Calculated properties

Task: estimate the r2SCAN result for rhombohedral ordered LuTe$_{0.5}$S$_{0.5}$ (R3m, no. 160).
Answer: density of states N(E) averaged over approximately E$_{F}$ ± 0.2 eV 0.150 states/eV per atom, polycrystalline shear modulus in the Voigt-Reuss-Hill approximation 53.10 GPa, VRH Young's modulus 132.2 GPa, total energy with respect to the R$\bar{3}$m structure -32.67 meV per atom, ν$_{H}$ 0.245 and polycrystalline longitudinal sound velocity 4.135 km/s

Q: What does PBEsol give for A15 Nb3Sn (Pm-3n)?
A: The density of states N(E) averaged over approximately E$_{F}$ ± 0.2 eV is 1.492 states/eV per atom.

Task: estimate the r2SCAN result for orthorhombic Y-Ga compound Y$_{3}$Ga$_{7}$ (Cmmm, no. 65).
Answer: density of states N(E) averaged over approximately E$_{F}$ ± 0.2 eV 0.395 states/eV per atom

Task: estimate the HSEsol result for hexagonal Al1 C2 Ge1 Nb4 (P$\bar{6}$m2, no. 187).
Answer: density of states N(E) averaged over approximately E$_{F}$ ± 0.2 eV 0.247 states/eV per atom, polycrystalline shear modulus in the Voigt-Reuss-Hill approximation 125.1 GPa, VRH Young's modulus 313.0 GPa, second-order elastic constant C$_{11}$ 342.8 GPa, second-order elastic constant C$_{12}$ 115.3 GPa and second-order elastic constant C$_{13}$ 162.1 GPa

Q: What does TM give for 1T-platinum(IV) selenide (P$\bar{3}$m1, no. 164) (remark: doubtful: it relaxed to a cell whose proportions differ from the given one's by over 8%)?
A: The density of states N(E) averaged over approximately E$_{F}$ ± 0.2 eV is 0.146 states/eV per atom.

Q: What does MN15-L give for cubic platinum (Fm$\bar{3}$m, no. 225) (-3.6% strain applied along the [001] axis)?
A: The density of states N(E) averaged over approximately E$_{F}$ ± 0.2 eV is 1.682 states/eV per atom and the avg. Fermi velocity v$_{F}$ is 4.300 10⁵ m/s.

Q: What does PBEsol give for rhombohedral ordered CGe$_{0.5}$Si$_{0.5}$ (R3m, no. 160)?
A: The density of states N(E) averaged over approximately E$_{F}$ ± 0.2 eV is 0.233 states/eV per atom.

Task: estimate the mTASK result for rock-salt indium monophosphide (Fm$\bar{3}$m, no. 225).
Answer: density of states N(E) averaged over approximately E$_{F}$ ± 0.2 eV 0.467 states/eV per atom and avg. Fermi velocity v$_{F}$ 7.356 10⁵ m/s

Task: estimate the LDA result for orthorhombic Ta-V-Ni compound Ta$_{3}$VNi$_{2}$ (Fmm2, no. 42).
Answer: density of states N(E) averaged over approximately E$_{F}$ ± 0.2 eV 1.118 states/eV per atom

Q: What does PBEsol give for CoIn8 (P-62m) (-0.75% biaxial strain in the (0001) plane)?
A: The density of states N(E) averaged over approximately E$_{F}$ ± 0.2 eV is 0.443 states/eV per atom and the ⟨σ$_{∥}$⟩ (tension positive) is -0.518 GPa.

Task: estimate the HSE06 result for monoclinic Fe-Pt-Ni compound Fe$_{3}$PtNi$_{4}$ (C2/m, no. 12).
Answer: density of states N(E) averaged over approximately E$_{F}$ ± 0.2 eV 0.270 states/eV per atom, spin polarization near E$_{F}$ -25.03 % and highest spin magnetic moment among all atomic sites 3.384 μ_B

Q: What does LDA give for tetragonal Sr-Hg-In compound SrHgIn$_{3}$ (I4mm, no. 107)?
A: The density of states N(E) averaged over approximately E$_{F}$ ± 0.2 eV is 0.274 states/eV per atom.

Task: estimate the MS-PBEl result for orthorhombic Ba$_{3}$NbO$_{5}$ (barium niobium oxide) (Immm, no. 71).
Answer: density of states N(E) averaged over approximately E$_{F}$ ± 0.2 eV 0.458 states/eV per atom

Q: What does HSE06 give for WC-type ruthenium monoboride (-1.6% strain applied along the [11$\bar{2}$0] axis)?
A: The density of states N(E) averaged over approximately E$_{F}$ ± 0.2 eV is 0.186 states/eV per atom and the avg. Fermi velocity v$_{F}$ is 9.607 10⁵ m/s.

Task: estimate the vdW-DF-cx result for monoclinic La-Ir-Pt-Cd compound La$_{2}$Ir$_{5}$PtCd (Cm, no. 8) (P = 10 GPa).
Answer: density of states N(E) averaged over approximately E$_{F}$ ± 0.2 eV 0.887 states/eV per atom

Q: What does MS-PBEl give for Mn4N (Pm-3m)?
A: The density of states N(E) averaged over approximately E$_{F}$ ± 0.2 eV is 0.974 states/eV per atom, the spin polarization near E$_{F}$ is -33.96 % and the highest spin magnetic moment among all atomic sites is 3.822 μ_B.
In experiments on Mn4N (Pm-3m), the ordered moment is 3.8 μB (for Mn, 1a site).